| formula | space group | system | method | remark | result |
|---|---|---|---|---|---|
| (110) MgAu2Bi surface | P4/mmm | 7.3 Å thick film | DFT-HSE06 | - | density of states within about 0.2 eV of the Fermi energy 0.348 states/eV per atom |
| (110) Nb5Ru3 surface | P4/mmm | 9.0 Å thick film | r²SCAN+SOC | doubtful: it includes the strain energy of another functional's geometry | specific surface energy 2.26 J m-2 |
| Nb6AlSn | Pm-3 | - | DFT-r2SCAN | - | ρ 8.111 g cm⁻³; average nearest-neighbor distance ⟨dNN⟩ 2.629 Å; lattice parameter a 5.241 Å; mean interatomic distance between aluminum and its 12 nearest neighbouring atoms 2.910 Å; mean interatomic distance between tin and its 12 nearest neighbouring atoms 2.950 Å |
| rutile plumbic oxide | - | Sn_Pb defect, substituted fraction x = 1/8 | MS2 | doubtful: it includes the strain energy of another functional's geometry | substitution energy -2.72 eV |
| Cd3Zn3SSe5 | P3m1 | Va_Se⁰ defect (site 2 of 5), 36-atom cell, chemical potentials of the pure elements | DFT-PBEsol | - | formation energy 2.99 eV |
| ordered Mg0.5Hg0.5Te | I-42d | Cl_Te defect, substituted fraction x = 1/20 | DFT-r2SCAN | doubtful | substitution energy -0.46 eV |
| CuAl5 | P-6m2 | Va_Al⁰ defect (site 2 of 3), calculated in a cell of 24 atoms | DFT-r2SCAN | - | density of states within about 0.4 eV of the Fermi energy 0.373 states/eV per atom |
| YCoGe | P4/nmm | Va_Y⁰ defect, calculated in a cell of 24 atoms | N12 | - | density of states within about 0.4 eV of the Fermi energy 0.877 states/eV per atom |